Simulation summary

* SrB₂S₄ in R3̄, +3% biaxial strain in the (0001) plane, other dimensions held: DFT-r2SCAN hole effective mass (harmonic mean over directions) 1.880 m_e, energy relative to the unstrained structure 12.67 meV/atom, average in-plane stress (σxx + σyy)/2 (tensile > 0) 2.802 GPa
* YInPt₂O₇ in Imma: DFT-PBEsol hole effective mass (harmonic mean over directions) 1.451 m_e, arithmetic mean of the Voigt and Reuss shear moduli 98.20 GPa, Young's modulus (Voigt–Reuss–Hill average) 255.1 GPa, Poisson's ratio (Hill) 0.299, longitudinal acoustic velocity (polycrystalline average) 6.101 km s⁻¹
* C₇H₈N₄Te in P2₁: rVV10 (remark: doubtful) hole effective mass (harmonic mean over directions) 4.523 m_e
* SrLa₂TiO₆ in R3̄, on the lattice of SrLa2SnO6: LAK hole effective mass (harmonic mean over directions) 1.703 m_e
* MgCdZnSe3 in P63mc: GLLB-SC hole effective mass (harmonic mean over directions) 0.538 m_e
* Ba₂CdO₃ in Pnma: LAK hole effective mass (harmonic mean over directions) 2.166 m_e
* CdBH5 in C2/c, -1.5% biaxial strain in the (001) plane: DFT-PBEsol hole effective mass (harmonic mean over directions) 0.765 m_e, energy relative to the unstrained structure 0.962 meV/atom, average in-plane stress (σxx + σyy)/2 (tensile > 0) -0.626 GPa
* HfSiGe₂O₈ in C2/m: revTPSS hole effective mass (harmonic mean over directions) 1.524 m_e
* C₁₈H₁₆S₂ in P2₁/c, at 4.5 GPa: TASK (remark: doubtful) hole effective mass (harmonic mean over directions) 2.438 m_e
* hexagonal La₂O₃, +2% uniaxial strain along [11-20], other dimensions held: LAK (remark: doubtful) hole effective mass (harmonic mean over directions) 2.155 m_e
* BaHfSb₂O₈ in C2/m, on the lattice of BaHfAs2O8: DFT (LDA) (remark: doubtful) hole effective mass (harmonic mean over directions) 2.540 m_e
* Ba2SiO4 in P21/m, -3.6% biaxial strain in the (100) plane, other dimensions held: PBEsol+D3(BJ) (remark: doubtful) hole effective mass (harmonic mean over directions) 4.870 m_e
* Sr3Bi2 in R-3c: DFT (LDA) hole effective mass (harmonic mean over directions) 0.191 m_e
* Ca₂NCl in R3̄m: GLLB-SC (remark: doubtful) hole effective mass (harmonic mean over directions) 3.778 m_e
* FrAg₂CuTe₂ in C2/m: DFT-r2SCAN (remark: doubtful: it relaxed to a cell whose proportions differ from the given one's by over 8%) hole effective mass (harmonic mean over directions) 0.554 m_e, arithmetic mean of the Voigt and Reuss shear moduli 6.11 GPa, Young's modulus (Voigt–Reuss–Hill average) 15.89 GPa, Poisson's ratio (Hill) 0.300, longitudinal acoustic velocity (polycrystalline average) 1.991 km s⁻¹
* Mg₄S₂SeTe in P4/mmm: HLE17 (remark: doubtful) hole effective mass (harmonic mean over directions) 0.572 m_e
* PbSrBiSbO₆ in F4̄3m: DFT-r2SCAN hole effective mass (harmonic mean over directions) 0.631 m_e
* Na₂Bi₂O₂SSe in Cm: DFT-PBEsol (remark: doubtful: it relaxed to a cell whose proportions differ from the given one's by over 8%) hole effective mass (harmonic mean over directions) 0.881 m_e, energy relative to the ordered P4mm structure 2.165 meV/atom
* SrPdF₆ in R3̄m: DFT-PBEsol (remark: doubtful) hole effective mass (harmonic mean over directions) 4.553 m_e
* Gd₂HfN₂S₂ in I4/mmm: DFT-r2SCAN hole effective mass (harmonic mean over directions) 0.362 m_e, largest local spin magnetic moment μ_spin 6.760 μB
* C₂₀H₈S₂ in P2₁/c: rVV10 (remark: doubtful) hole effective mass (harmonic mean over directions) 2.902 m_e
* Y2S2Te in I4/mmm: DFT-PBEsol hole effective mass (harmonic mean over directions) 0.298 m_e
* RbZnCoH₆ in P312: DFT (LDA) hole effective mass (harmonic mean over directions) 1.649 m_e, arithmetic mean of the Voigt and Reuss shear moduli 19.21 GPa, Young's modulus (Voigt–Reuss–Hill average) 50.59 GPa, elastic constant C11 98.48 GPa, elastic constant C12 41.76 GPa
* CaMgMo2N6 in P1, +1% biaxial strain in the (010) plane: vdW-DF hole effective mass (harmonic mean over directions) 0.993 m_e
* B₂PAs in R3m: GFN1-xTB (tight binding) hole effective mass (harmonic mean over directions) 0.216 m_e
* C₆H₈N₈O₈ in C2/m: r²SCAN+D3(BJ) hole effective mass (harmonic mean over directions) 1.276 m_e
* SrB₂PbO₆ in R3̄: LAK hole effective mass (harmonic mean over directions) 2.416 m_e
* In₂AlGaSe₆ in P1: BEEF-vdW hole effective mass (harmonic mean over directions) 0.424 m_e
* Li₂C₂N₂TeSe in P3m1: DFT-PBEsol hole effective mass (harmonic mean over directions) 1.056 m_e
* MgBeSnPbP4 in Aem2: SG4 (remark: doubtful: the gap is so narrow that the bands may be inverted) hole effective mass (harmonic mean over directions) 0.216 m_e
* Cs2PbHgCl6 in Fm-3m, -3.6% uniaxial strain along [111], other dimensions held: TASK hole effective mass (harmonic mean over directions) 0.474 m_e
* C₁₆H₂₂Br₆F₂N₂Pb in P1̄: rVV10 (remark: doubtful: two programs disagree under rVV10) hole effective mass (harmonic mean over directions) 1.993 m_e